r²SCAN gives the (0001) surface of alpha-quartz BeF2 [P3121] (8.7 Å film) a theoretical band gap of 8.01 eV. LDA gives monoclinic Bi1 Sb1 Te3 [P2₁/m, monoclinic] a theoretical smallest direct gap of 0.278 eV. GGA-PBE predicts that the (11-20) surface plane of rhombohedral Fe1 Ni1 [R-3m, rhombohedral] (6.2 Å thick layer) has a density of states within about 0.2 eV of the Fermi level of 1.019 states/eV per atom, a spin polarisation near the Fermi level of -66.54 % and a largest spin moment on one atom of 3.083 μB. HSE06@PBE predicts that the (110) surface plane of rock-salt NaCl (11.9 Å thick layer) has a theoretical band gap of 5.66 eV. Measurements on bulk NaCl (Fm-3m) find a band gap of 8.81 eV.